With BLYP, we obtain for Cr2FePt9 [P4/mmm] a net magnetization of 0.8 Bohr magnetons per atom.

Calculations on HgVS2 [Pmc21] (moments aligned ferromagnetically) with rVV10 yield a net magnetization of 0.2 Bohr magnetons per atom.

With DFT (PBEsol), we obtain for HfMnCoPt [Pmmm] a net magnetization of 0.9 Bohr magnetons per atom.

Calculations on Ni2SiO4 spinel with PBEsol+SOC yield a net magnetization of 0.6 Bohr magnetons per atom.

With PBEsol+U, we obtain for VCdBr4 [C2/m] (uud state) a net magnetization of 0.2 Bohr magnetons per atom.

With MGGAC, we obtain for CrPt4 [P-1] (-2.4% biaxial strain parallel to (100)) a net magnetization of 0.0 Bohr magnetons per atom.

With DFT (r2SCAN), we obtain for MoNi7 [Fm-3m] (-4.5% biaxial strain parallel to (001)) a net magnetization of 0.3 Bohr magnetons per atom.

Calculations on EuLi4P3 [P4/mmm] with DFT (r2SCAN) yield a net magnetization of 0.8 Bohr magnetons per atom.